First-principles data

With RPBE-D3//r2SCAN+rVV10, we obtain for HfCl<sub>4</sub> adsorbed on bare rutile-phase SnO<sub>2</sub>(110) (coverage 0.78 per nm², reacted: split into HfCl3 (on O and Sn) and Cl (on Sn), 1 Hf-Cl bond opened) (remark: not checked against measurements; depends on the slab's thickness; other products may be lower) a reactive adsorption energy from the gas (negative if exothermic) of -3.13 eV.

With transition-state theory on r2SCAN+rVV10, we obtain for the reaction O-H* + Hf(NEtMe)4 → O-Hf(NEtMe)3* + HNEtMe (Hf(NEtMe)4 = tetrakis(ethylmethylamido)hafnium) at a full inhibitor layer of trimethoxy(propyl)silane (bound by Si(nPr)(OMe)3 + H* → SiC5H13O2* + CH4O; 2.5 per nm²) on amorphous HfO2 with 6.7 OH per nm² (1.19 nm² cell, gas at 10 Pa) (remark: not checked against measurements; from a constrained structure, not a true saddle; one patch of a glass that a learned potential made; with estimated vibrations) a log10 of the prefactor of the reaction from the adsorbed state in s⁻¹ (250 °C) of 9.4 and a log10 of the rate constant of the reaction from the adsorbed state in s⁻¹ (250 °C) of -25.9.

With hybrid DFT (HSE06), we obtain for vacancy-mediated C diffusion on the O sublattice in anatase TiO<sub>2</sub> (path: the lowest for long-range travel along one line, charge 0) (remark: a rival form or path lies close; not checked against measurements) a migration volume (positive if pressure raises the barrier) of 2.1 Å³, a slope of the migration barrier with tensile biaxial strain in the (001) plane of -48 meV/%, a slope of the migration barrier with tensile strain under uniaxial stress along [100] (minimum over orientations) of -71 meV/% and a slope of the migration barrier with tensile strain under uniaxial stress along [100] (maximum over orientations) of 33 meV/%.

Calculations on an O atom (bonded to 3 In; 3.96 Å from the defect) at interstitial H (charge -1; as a hydroxyl; nearest metals Zn at 2.3 Å, Ga at 2.3 Å, In at 2.6 Å, Ga at 2.7 Å and Ga at 3.2 Å) in a-InGaZnO<sub>4</sub> with DFT (r2SCAN) (remark: such values missed their lab check; a learned potential made the glass; it may ionize in a larger cell; metals trap two of the electrons, and in HSE06 such forms are almost never as stable as charge +1; includes a lasting rearrangement of the glass; the sign means little, as η is near 1) yield a quadrupole coupling C_Q of ¹⁷O of 4.47 MHz and a field-gradient asymmetry η of 0.98.

With r2SCAN+rVV10, we obtain for the reaction O-[C5H15N2Si]* + MoO2Cl2 → O-MoOCl2(O[C5H15N2Si])* at a full inhibitor layer of tris(dimethylamino)(methyl)silane (bound by SiMe(NMe2)3 + H* → SiC5H15N2* + C2H7N; 1.8 per nm²) on amorphous Al<sub>2</sub>O<sub>3</sub> surface bearing 7.2 OH groups per nm² (1.11 nm² cell) (remark: one patch of a glass that a learned potential made; other bonds change too; the slab has a lower form) a Bader charge of the reacting Si atom at the transition state of 3.14 e and a Bader charge of the reacting Mo atom at the transition state of 2.54 e.

With scalar-relativistic r2SCAN, we obtain for the F–Y pair (neutral atoms, isolated) (lowest electronic state found, positive if the Y end is positive) a dipole moment (0.45 Å apart) of 3.15 D, a dipole moment (0.5 Å apart) of 3.08 D, a dipole moment (0.6 Å apart) of 2.19 D, a dipole moment (0.7 Å apart) of 0.15 D, a dipole moment (0.8 Å apart) of -2.28 D and a dipole moment (0.9 Å apart) of -2.97 D.

Calculations on gaseous SiH2(NEtMe)⁺ (cation of: (ethylmethylamido)dihydridosilicon) with ωB97M-V//ωB97X-D3(BJ) yield a ground-state spin multiplicity of 1.

Calculations on an O atom (neighbours Ga at 1.80 Å (which has 4 O), Ga at 1.85 Å (4 O), Zn at 2.06 Å (4 O); 3.22 Å from the defect) at an O vacancy (charge +2; the missing O was bonded to 2 Ga and 1 Zn; nearest metals Ga at 1.8 Å, Zn at 2.0 Å, Ga at 2.7 Å, Zn at 3.0 Å and Zn at 3.5 Å) in amorphous In-Ga-Zn oxide (In:Ga:Zn = 1:3:6) with DFT (r2SCAN) (remark: such values missed their lab check; a learned potential made the glass; includes a lasting rearrangement of the glass; the sign means little, as η is near 1) yield a quadrupole coupling C_Q of ¹⁷O of 5.29 MHz and a field-gradient asymmetry η of 0.91.

Calculations on P42/nmc-phase Hf<sub>0.5</sub>Zr<sub>0.5</sub>O<sub>2</sub> whose cation sites are 6.25% Ga and whose O sites are 1.56% vacant, the vacancies compensating the dopant (clamped to the polar phase's (111) plane at +1% biaxial strain, in its own lowest orientation, one quasi-random Hf15Zr15Ga2O63 cell) with HSE06 on r2SCAN+rVV10 geometries (remark: not checked against measurements; the tetragonal cell is distorted, and is tetragonal only on average) yield a highest filled level relative to the polar Pca21 film's (aligned at the anions) of -0.10 eV and a lowest empty level relative to the polar Pca21 film's (aligned at the anions) of 0.60 eV.

Calculations on intact adsorbed HfCp(NMe2)3 on Ru(0001) slab with an ordered (2×2) overlayer of O adatoms in threefold hcp positions (¼ monolayer) (coverage 0.99 per nm²) with r2SCAN on r2SCAN+rVV10 geometries yield a work function with the adsorbate of 3.74 eV.

With hybrid DFT (HSE06), we obtain for Lu<sub>4</sub>B<sub>3</sub>C<sub>4</sub> [P-1, #2] (r2SCAN structure, axes a < b < c) a product ρλ of resistivity and mean free path (constant mean free path, from the conductivity's mean over directions) of 26.3 ×10⁻¹⁶ Ω m².

With B2GP-PLYP-D3(BJ)//ωB97X-D3(BJ), we obtain for the gas-phase dissociative electron attachment e⁻ + MeNHNH2 → N2H3 + CH3⁻ (parent molecule: methylhydrazine) (remark: not checked against measurements) a thermochemical threshold energy at 0 K of 2.70 eV.

With DFT (PBEsol), we obtain for the band of the symmetric C-H stretch of CH3 bonded to N (2 modes per cell) at the reacting site after the step O-H* + SiMe3(NMe2) → O-SiMe2(NMe2)* + CH4 on amorphous SiO<sub>2</sub> slab bearing 4.1 OH per square nanometer of surface (1.5 nm² cell) (remark: not checked against measurements; one small patch, and a learned potential made the glass; the product may have lower forms) an infrared intensity (per cell, field normal to the surface) of 10 km/mol.

With DFT (r2SCAN), we obtain for a Zn atom (bonded to 4 O; 2.81 Å from the defect) at an O vacancy holding one H (charge -1; as H on metal; the missing O was bonded to 4 Zn; nearest metals Zn at 1.9 Å, Zn at 2.1 Å, Zn at 2.1 Å, Zn at 2.8 Å and Zn at 3.0 Å) in a-In–Ga–Zn–O with cation ratio In:Ga:Zn = 1:1:4 (remark: not checked against measurements; a learned potential made the glass; it may ionize in a larger cell; metals trap two of the electrons, and in HSE06 such forms are almost never as stable as charge +1; without the cell's charged background, about 0.2 eV higher per unit of positive charge; with the core hole its sign may differ) an initial-state Zn 1s binding-energy shift (relative to its element's mean in the defect-free film) of 0.41 eV and an initial-state Zn 1s binding-energy shift (relative to the same atom without the defect) of 0.11 eV.

Calculations on the aqueous oxidation of the Si-Ge bond of SiF3-GeH3 (a cluster model of SiGe) by HO2⁻ (3 further explicit waters, etchant at 1 mol/L, multistep oxidation) with B3LYP-D4/C-PCM (remark: this method missed its lab check; ωB97M-V's barriers for Ge and SiGe are far above those from measured etch rates) yield a Gibbs energy rise at 25 °C (between the two points that set ωB97M-V's barrier) of 23.8 kJ/mol.

Calculations on the transition state (Al(CH<sub>3</sub>)<sub>3</sub> + Si(OH)(NH<sub>2</sub>)<sub>3</sub> → Al(OSi(NH<sub>2</sub>)<sub>3</sub>)(CH<sub>3</sub>)<sub>2</sub> + CH<sub>4</sub>, gas phase) (singlet path; second reactant: a molecular model of a silanol on nitride; surface modeled: silicon nitride) with ωB97X-D3(BJ) yield a H-C distance (forming bond) of 1.52 Å and a H-C Mayer bond order (forming bond) of 0.37.

Calculations on an a-Al<sub>2</sub>O<sub>3</sub>/a-SiO<sub>2</sub> stack (interface 1) with HISS (remark: one small model of the interface; the same calculation in HSE06 missed its lab check) yield a valence band offset (VBM of amorphous Al2O3 less that of amorphous SiO2) of 0.51 eV and a conduction band offset (CBM of amorphous SiO2 less that of amorphous Al2O3) of 1.52 eV.

Calculations on w-GaN:Y with Y at 33.3% of cation sites ((0001) film at +2% biaxial strain, one quasi-random Ga32Y16N48 cell) with r2SCAN+rVV10 (remark: the same calculation in HSE06 missed its lab check) yield a calculated band gap (counting any defect levels) of 2.03 eV.

With PBEsol + Boltzmann transport with a constant mean free path, we obtain for Pb<sub>2</sub>Ag<sub>5</sub>O<sub>6</sub> [P-31m, #162] (r2SCAN structure) (remark: the same calculation in r2SCAN missed its lab check) an ordinary weak-field Hall coefficient at 295 K (negative if electron-like) (field along a) of -7.04 ×10⁻¹⁰ m³/C, an ordinary weak-field Hall coefficient at 295 K (negative if electron-like) (field along c) of -12.8 ×10⁻¹⁰ m³/C and an ordinary weak-field Hall coefficient at 295 K (negative if electron-like) (averaged over directions) of -8.94 ×10⁻¹⁰ m³/C.

Calculations on neutral B–N bond hydrolysis in B(OH)<sub>2</sub>–NHSiH<sub>3</sub> (SiBN cluster model) in water (3 further explicit waters, in pure water, an alternative to the lowest path found, associative path) with r2SCAN-D4/SMD//B3LYP-D4 (remark: this method missed its lab check) yield a Gibbs energy barrier at 25 °C (largest rise from the reactants or any minimum reached first) of 70.1 kJ/mol.

With DFT (r2SCAN), we obtain for yttrium-doped Hf<sub>0.5</sub>Zr<sub>0.5</sub>O<sub>2</sub> in the polar Pca2_1 phase, Y on 6.25% of cation sites with compensating V_O on 1.56% of O sites ((001) film at -3% biaxial strain, one quasi-random Hf15Zr15Y2O63 cell, single domain, axis 1 the long one and 3 along the polarization as counted from fluorite) (remark: not checked against measurements; functionals disagree widely) a piezoelectric constant d33,f of a clamped film (along its normal) of -0.95 pm/V.

With ωB97X-D3(BJ), we obtain for gaseous HfEt(NMe2) (name: (dimethylamido)(ethyl)hafnium) a Hirshfeld charge on the Hf atom of 0.34 e, a Hirshfeld charge on the ethyl ligand of -0.20 e and a Hirshfeld charge on the dimethylamido ligand of -0.13 e.

With DFT (PBEsol), we obtain for As on the Si site at the coincidence interface between tetragonal WSi<sub>2</sub>(110) and Ta-terminated TaN(0001) in the WC structure (one solute atom per 0.71 nm², matched at 4:9 surface cells, rotated by 0.2°, TaN strained by 3.1% and 2.3%) (remark: the same calculation in r2SCAN missed its lab check; an idealized interface, with no sites tried inside the TaN; the conductor would break within itself first) a Rice-Wang change in the work of separation per solute atom (negative if embrittling) (solute on the TaN fracture surface) of -1.79 eV.

With rev-vdW-DF2, we obtain for adsorbed O<sub>3</sub> on bare Rh(111) (coverage 1.01 per nm², reacted: split into O (on Rh) and O2 (on Rh), 1 O-O bond opened) (remark: the same calculation in r2SCAN+rVV10 missed its lab check; other products may be lower) a reactive adsorption energy from the gas (negative if exothermic) of -5.18 eV.

With r2SCAN + Boltzmann transport with a constant relaxation time, we obtain for SrPb3 [Pm-3m] (r2SCAN structure) (remark: this method missed its lab check on Hall coefficients for a constant mean free path; the lattice has imaginary phonons at 295 K in one or more functionals) an ordinary weak-field Hall coefficient at 295 K (negative if electron-like) of -10.4 ×10⁻¹⁰ m³/C.

With B2GP-PLYP-D3(BJ)//ωB97X-D3(BJ), we obtain for the gas-phase dissociation BCl2(OPh) → BCl2 + OPh (remark: not checked against measurements; spin-contaminated) a bond dissociation energy at 0 K of 5.09 eV.

Calculations on randomly placed Si atoms on Ti sites in TiSi [Pnma] (6.2 per 100 lattice sites, or 12% of the Ti sites) with DFT (PBEsol) (remark: many defects may have changed form on relaxing) yield a typical distance from Ti to the nearest Ti of 3.15 Å, a typical distance from Ti to the nearest Si of 2.54 Å and a typical distance from Si to the nearest Si of 2.38 Å.

Calculations on the reaction N-H* + Ru(tmm)(CO)3 → N-Ru(CO)3(tmm·H)* (Ru(tmm)(CO)3 = tricarbonyl(trimethylenemethane)ruthenium) at a full inhibitor layer of HCOOH (bound by HCOOH + NH2* → CHO2* + NH3; 4.3 per nm²) on a-Si<sub>3</sub>N<sub>4</sub> with an areal density of 4.3 per nm² for NH<sub>2</sub> and 4.3 per nm² for NH (1.16 nm² cell, gas at 10 Pa) with transition-state theory on HSE06-D3(BJ)//r2SCAN+rVV10 (remark: not checked against measurements; from a constrained structure, not a true saddle; its edge-sharing tetrahedra may be unusually reactive; one patch of a glass that a learned potential made; the slab has a lower form; the true top may be higher; with estimated vibrations) yield a Arrhenius activation energy of the reaction from the adsorbed state (250 °C) of 1.48 eV, a log10 of the rate constant of the reaction from the adsorbed state in s⁻¹ (250 °C) of -1.1, a log10 of the reverse rate constant in s⁻¹ (250 °C) of 2.9 and a log10 of the forward rate per site in s⁻¹, ignoring the reverse reaction (250 °C) of -9.3.

Calculations on the reaction SiF3* → SiF2* + F* on Si-terminated CoSi2(111) with optB88-vdW//rev-vdW-DF2 (remark: not checked against measurements) yield a reaction energy (each species adsorbed separately) of 0.57 eV.

Calculations on the gas-phase reaction W(CO)5(N2) → W(CO)4(N2) + CO with CCSD(T)//PBE0-D3(BJ) yield a bond dissociation enthalpy at 298 K of 178.4 kJ/mol.

With harmonic transition-state theory on RPBE//rev-vdW-DF2, we obtain for the dissociation of adsorbed SiFI₂ into adsorbed SiI₂ and adsorbed F on the Si-terminated (021) surface of C49-TiSi₂ (indexed with a < c < b) (remark: the surface itself rearranges; only an estimate, as no saddle converged) a log10 of the forward rate constant in s⁻¹ (200 °C) of 3.5, a log10 of the forward rate constant in s⁻¹ (300 °C) of 5.1 and a log10 of the forward rate constant in s⁻¹ (400 °C) of 6.3.

Calculations on an S atom (bonded to H and C, and to Ir of the surface) of intact adsorbed MeSH on uncovered (111) face of iridium (coverage 0.98 per nm²) with r2SCAN ΔSCF on r2SCAN+rVV10 geometries (remark: not checked against measurements) yield a core-level S 2p3/2 binding-energy shift (relative to S bonded to H and C in gaseous MeSH, after adding the adsorbate-free surface's work function) of -0.17 eV, an initial-state part of the S 2p3/2 shift (relative to S bonded to H and C in gaseous MeSH, after adding the adsorbate-free surface's work function) of 3.00 eV and a final-state (screening) part of the S 2p3/2 shift (relative to S bonded to H and C in gaseous MeSH, after adding the adsorbate-free surface's work function) of -3.17 eV.